Calculated properties

r2SCAN, of the electrons alone, at long wavelengths run on SnIn2ZnP4 (I-42m) finished: refr. index = 3.173, birefringence magnitude = 0.002
HSEsol, of the electrons alone, at long wavelengths run on TiBi2O5 (Cmc21) finished: refr. index = 2.196, birefringence magnitude = 0.012
r2SCAN, of the electrons alone, at long wavelengths run on normal spinel magnesium aluminium oxide finished: refr. index = 1.704, birefringence magnitude = 0.000 [experimental value: refractive index 1.72 (spinel, visible light)]
HSE06, on the structure from r2SCAN+U, of the electrons alone, at long wavelengths run on CoSr2TeO6 (R-3) finished: refr. index = 1.948, birefringence magnitude = 0.014